Simulation summary

compound & case & method & remark & result \\
\hline
bare TiN(100) & ZrCl4 adsorbed on a full inhibitor layer of aniline (bound by aniline → C6H6N* + ½ H2; 4.5 per nm²), less one molecule per cell,, 1.78 nm² cell & transition-state theory on r²SCAN+rVV10 & not checked against measurements; its electronic state is in doubt; with estimated vibrations & activation energy for molecular desorption from the Arrhenius equation at 250 °C 1.48 eV; log₁₀ of the Arrhenius prefactor for desorption of the intact molecule, in s⁻¹, at 250 °C 18.2; log10 of the molecular desorption rate constant in s⁻¹ at 150 °C 0.6; log10 of the molecular desorption rate constant in s⁻¹ at 250 °C 4.0; log10 of the molecular desorption rate constant in s⁻¹ at 350 °C 6.3 \\
wurtzite CoO(0001) with 5.7 bridging OH per nm² (a model of cobalt's native oxide), carrying the product of Ru(dmbd)(CO)3 → Ru(dmbd)(CO)2* + CO & reaction Ru(dmbd)(CO)2* + H2 → Ru(dmbd)(CO)2(H2) (which leaves the surface), 1.40 nm² cell, gas at 10 Pa & transition-state theory on optB88-vdW//r²SCAN+rVV10 & not checked against measurements; this method nearly closes the oxide's gap & activation energy of the reaction from the adsorbed state, from the local Arrhenius slope at 250 °C 1.07 eV; log10 of the first-order rate constant for reaction of the adsorbed species, in s⁻¹, at 250 °C 1.2; base-10 logarithm of the reactive sticking coefficient, 250 °C -11.9 \\
bare W(110) surface & reaction HfCl4 → HfCl3* + Cl* at a full inhibitor layer of butanethiol (bound by BuSH → C4H9S* + ½ H2; 6.1 per nm²), 1.48 nm² cell, gas at 10 Pa & transition-state theory on optB88-vdW//r²SCAN+rVV10 & not checked against measurements; from a constrained structure, not a true saddle; the top may be a constrained point on the way into the layer; with estimated vibrations & activation energy of the reaction from the adsorbed state, from the local Arrhenius slope at 250 °C 4.03 eV; log10 of the first-order rate constant for reaction of the adsorbed species, in s⁻¹, at 250 °C -27.2; base-10 logarithm of the reactive sticking coefficient, 250 °C -40.6 \\
0.50 ML O/Mo(110) in the (2×1) phase (3-fold hollow sites) & reaction Ru(EtCp)2 → C14H17Ru* + H* (by C-H scission, on the surface's metal atoms; Ru(EtCp)2 = bis(ethylcyclopentadienyl)ruthenium) at a full inhibitor layer of butanethiol (bound by BuSH → C4H9S* + ½ H2; 5.0 per nm²), less one molecule per cell,, 1.82 nm² cell, gas at 10 Pa & transition-state theory on optB88-vdW//r²SCAN+rVV10 & not checked against measurements; an unconfirmed saddle; the reference layer relaxed to a lower form; with estimated vibrations & activation energy of the reaction from the adsorbed state, from the local Arrhenius slope at 250 °C 2.12 eV; log10 of the first-order rate constant for reaction of the adsorbed species, in s⁻¹, at 250 °C -6.9; common logarithm of the rate coefficient for the reverse process (per second) at 250 °C 13.0; base-10 logarithm of the reactive sticking coefficient, 250 °C -18.4 \\
amorphous Al2O3 with 7.2 F per nm² & HfCl4 adsorbed on a full inhibitor layer of (dimethylamino)trimethylsilane (bound by SiMe3(NMe2) → SiMe3(NMe2)*; 0.9 per nm²), 1.11 nm² cell, gas at 10 Pa & transition-state theory on ωB97M-V//r²SCAN+rVV10 & not checked against measurements; one patch of a glass that a learned potential made; the slab has a lower form; with estimated vibrations & log10 of the equilibrium fractional coverage of the molecular (non-dissociated) precursor state at 250 °C, ignoring its reactions -0.1 \\
model SiOCH: methylated a-SiO₂, 2.8 Si-CH₃ nm⁻², 1.4 OH nm⁻² & reaction O-[C3H9Si]* + Ni(dmap)2 → O-Ni(dmap)* + [C3H9Si]dmap (Ni(dmap)2 = bis(1-dimethylamino-2-propoxo)nickel) at a full inhibitor layer of (dimethylamino)trimethylsilane (bound by SiMe3(NMe2) + H* → SiC3H9* + C2H7N; 0.7 per nm²), 1.45 nm² cell, gas at 10 Pa & transition-state theory on HSE06-D3(BJ)//r²SCAN+rVV10 & not checked against measurements; an unconfirmed saddle; one patch of a glass that a learned potential made; the separated products may be too high; the slab may have a lower form; with estimated vibrations & log10 of the net turnover frequency in s⁻¹ at 150 °C, neglecting competing reactions -17.6; log10 of the net turnover frequency in s⁻¹ at 250 °C, neglecting competing reactions -14.5; log10 of the net turnover frequency in s⁻¹ at 350 °C, neglecting competing reactions -12.4 \\
bare Ru(0001) surface & reaction MoOCl4 → MoOCl3* + Cl*, 1.01 nm² cell, gas at 10 Pa & transition-state theory on rev-vdW-DF2//r²SCAN+rVV10 & this method missed its lab check on sticking probabilities; a lower, reacted state exists; an upper limit; no saddle was found & log10 of the net turnover frequency in s⁻¹ at 150 °C, neglecting competing reactions 4.2; log10 of the net turnover frequency in s⁻¹ at 250 °C, neglecting competing reactions 4.2; log10 of the net turnover frequency in s⁻¹ at 350 °C, neglecting competing reactions 4.1; log10 of the net turnover frequency in s⁻¹ at 450 °C, neglecting competing reactions 4.1 \\
hydroxylated rutile SnO₂(110) carrying 4.7 terminal OH per nm² and 4.7 bridging OH per nm² & reaction O-H* + MoCl5 → O-MoCl4* + HCl at a full inhibitor layer of (dimethylamino)trimethylsilane (bound by SiMe3(NMe2) + H* → SiC3H9* + C2H7N; 2.3 per nm²), less one molecule per cell,, 1.29 nm² cell, gas at 10 Pa & transition-state theory on optB88-vdW//r²SCAN+rVV10 & not checked against measurements; sensitive to the slab's thickness; with estimated vibrations & log10 of the net turnover frequency in s⁻¹ at 250 °C, neglecting competing reactions 4.1; log10 of the net turnover frequency in s⁻¹ at 400 °C, neglecting competing reactions 3.8; log10 of the net turnover frequency in s⁻¹ at 550 °C, neglecting competing reactions 3.2 \\